Simulation summary

Mo1 S2, ultrathin sheet, in the MoSe₂ lattice by PBE → ionization potential 5.66 eV